{"formula": "Nd₂O₃ (neodymia)", "sg": "#139", "xc": "r2SCAN", "remark": "4f moments left out", "net magnetization [μ_B/atom]": 0.00}
{"formula": "Sc₃CuO₅", "sg": "#194", "xc": "r2SCAN", "net magnetization [μ_B/atom]": 0.00}
{"formula": "Ti₂Ge₂O₅", "sg": "#25", "xc": "r²SCAN+U", "net magnetization [μ_B/atom]": 0.00}
{"formula": "UAgSmO₅", "sg": "#2", "xc": "r2SCAN", "remark": "4f moments left out", "net magnetization [μ_B/atom]": 0.00}
{"formula": "CuCr₂As₂", "sg": "#187", "xc": "r²SCAN+rVV10", "net magnetization [μ_B/atom]": 1.40}
{"formula": "FeCu₂F₆", "sg": "#15", "xc": "r²SCAN+U", "net magnetization [μ_B/atom]": 0.11}
{"formula": "3C-OsBaO₃", "xc": "PBEsol", "net magnetization [μ_B/atom]": 0.15}
{"formula": "La2Sn2O5", "sg": "Cmme", "xc": "r²SCAN+rVV10", "net magnetization [μ_B/atom]": 0.00}
{"formula": "HfCrO₅", "sg": "#18", "xc": "r²SCAN+rVV10", "net magnetization [μ_B/atom]": 0.00}
{"formula": "Au₅Ru₃", "sg": "#123", "xc": "r2SCAN", "remark": "the magnetic order is undecided", "net magnetization [μ_B/atom]": 0.20}
{"formula": "Pd₈Si", "sg": "#59", "xc": "r2SCAN", "net magnetization [μ_B/atom]": 0.00}
{"formula": "Nb₂SrO₅", "sg": "#4", "xc": "r2SCAN", "net magnetization [μ_B/atom]": 0.00}